Formula & Symmetry & Theory & Remark & Result \\
\hline
KLaP2S6 & P21/c & r2SCAN shifted to the HSE06 gap & - & static refractive index n(0) 2.23; optical dielectric constant 4.99; refractive index at 589 nm 2.33; birefringence in the long-wavelength limit 0.098; birefringence Δn at 589 nm 0.109; V-number 18 \\
CsDyBeSe$_3$ & P2$_1$/m & r2SCAN+rVV10 & 4f levels left out & E$_{hull}$ 38 meV atom⁻¹; density ρ 5.10 g/cm^3 \\
InCl$_4$ & C2/m & r2SCAN+rVV10 & - & minimum Cl–Cl interatomic distance 1.99 angstrom; closest In–Cl contact distance 2.53 angstrom \\
NaCaMnO$_4$ & Cmcm & r2SCAN+U shifted to the HSE06 gap & - & static refractive index n(0) 1.89; optical dielectric constant 3.59; refractive index at 589 nm 1.95; birefringence in the long-wavelength limit 0.064; birefringence Δn at 589 nm 0.075; V-number 19 \\
Mo$_4$Mn$_3$ & P6/mmm & r2SCAN & - & net spin moment 0.00 Bohr magnetons per atom \\
bismuth magnesium titanate (Bi$_2$MgTiO$_6$) & P1 & r2SCAN & - & stiffness coefficient c$_{11}$ 171 GPa; stiffness coefficient c$_{12}$ 21.3 GPa; stiffness coefficient c$_{13}$ 49.1 GPa; stiffness coefficient c$_{22}$ 174 GPa; stiffness coefficient c$_{23}$ 51.6 GPa; stiffness coefficient c$_{33}$ 59.5 GPa \\
Hf$_4$Ir$_3$Cu & Pmm2 & r2SCAN & - & CIE L* 77; a* (CIELAB colour) -2; yellowness (b*) 3; metric chroma C*$_{ab}$ 3 \\
Mg$_5$Rh$_6$Ge & Immm & r2SCAN & - & E$_{form}$ -0.58 eV atom⁻¹ \\